DFT results

* ScZr2Bi in Cmcm, (110) slab, 8.3 Å film: r2SCAN mean nearest-neighbor separation 3.001 Å, z_max − z_min of the slab's atomic positions 7.529 Å, shortest interatomic distance d_min 2.943 Å
* La5YAs6 in C2/m, (010) slab, 12.8 Å film: r2SCAN mean nearest-neighbor separation 2.956 Å, z_max − z_min of the slab's atomic positions 10.64 Å, shortest interatomic distance d_min 2.892 Å
* In3Sb2 in P-3m1, (10-10) slab, 17.0 Å film: r2SCAN mean nearest-neighbor separation 2.948 Å, z_max − z_min of the slab's atomic positions 15.49 Å, shortest interatomic distance d_min 2.814 Å
* tin monoarsenide in I4mm, (100) slab, 5.9 Å film: r2SCAN mean nearest-neighbor separation 2.672 Å, z_max − z_min of the slab's atomic positions 3.779 Å, shortest interatomic distance d_min 2.656 Å
* Y3Rh2NiIn3 in P-62m, (10-10) slab, 6.4 Å film: r2SCAN mean nearest-neighbor separation 2.732 Å, z_max − z_min of the slab's atomic positions 4.944 Å, shortest interatomic distance d_min 2.620 Å
* RhNi3, film with its surfaces parallel to the (100) planes, about 8 Å thick ({0001} on the underlying hexagonal axes), with Fe for the outermost Ni: PBEsol mean nearest-neighbor separation 2.489 Å, thickness excluding van der Waals radii 6.183 Å, distance from a substituent to the closest unsubstituted atom of the slab 2.492 Å
* MnIr3 in P-6m2, (11-20) surface, 8.0 Å film: PBEsol (remark: doubtful) mean nearest-neighbor separation 2.521 Å, z_max − z_min of the slab's atomic positions 6.774 Å, shortest interatomic distance d_min 2.485 Å
* NaICl2 in P63/mmc, (10-10) surface, 15.2 Å film: HSE06 mean nearest-neighbor separation 2.620 Å, z_max − z_min of the slab's atomic positions 14.01 Å, shortest interatomic distance d_min 2.553 Å
* Zr5NiZn4 in P4/mmm, (110) slab, 9.2 Å film: r2SCAN mean nearest-neighbor separation 2.744 Å, z_max − z_min of the slab's atomic positions 7.237 Å, shortest interatomic distance d_min 2.486 Å
* Lu2Zr2O7 in C2/m, (110) surface, 10.9 Å film: HSE06 mean nearest-neighbor separation 1.999 Å, z_max − z_min of the slab's atomic positions 9.995 Å, shortest interatomic distance d_min 1.928 Å
* half-Heusler NaCdAs, (110) slab, 18.4 Å film: r2SCAN mean nearest-neighbor separation 2.796 Å, z_max − z_min of the slab's atomic positions 16.97 Å, shortest interatomic distance d_min 2.680 Å
* LaPtPdIn in R3m, (11-20) slab, 9.2 Å film: r2SCAN mean nearest-neighbor separation 2.786 Å, z_max − z_min of the slab's atomic positions 7.183 Å, shortest interatomic distance d_min 2.679 Å